Computed values

We ran DFT (r2SCAN) on CaAu₈Ga₄ (I4/mmm) and found that its ω_p is 6.02 eV, its root mean square (RMS) electron velocity on the Fermi surface is 9.28 ×10⁵ m/s, its ρ_0λ product is 13.1 ×10⁻¹⁶ Ω m², its minimum unscreened plasma frequency is 5.66 eV, its maximum Drude plasma frequency is 6.69 eV and its ρ × λ (best axis) is 10.8 ×10⁻¹⁶ Ω m².